DFT results

When aqueous [Al(NCS)(H2O)5]²⁺ (octahedral, singlet, ligand bound by 1 N; ligand, in any protonation state: thiocyanate) is calculated with ωB97M-V/SMD//B3LYP-D4 with no outer waters, the IAO net charge q(Al) is 1.52 e, the sum of IAO partial charges over the atoms of the NCS ligand is -0.65 e, the average net charge per water ligand from IAO population analysis is 0.23 e and the maximum hydrogen IAO charge is 0.459 e.

When [Al(C2H4NO2)(OH)(H2O)3]⁺ in aqueous solution (octahedral, singlet, ligand bound by 1 amine N and 1 carboxyl O; ligand, in any protonation state: glycinate) is calculated with ωB97M-V/SMD//B3LYP-D4 with no outer waters, the IAO net charge q(Al) is 1.48 e, the intrinsic atomic orbital charge on the glycinate ligand is -0.47 e, the average net charge per water ligand from IAO population analysis is 0.20 e, the IAO partial charge of the OH ligand is -0.62 e and the maximum hydrogen IAO charge is 0.448 e.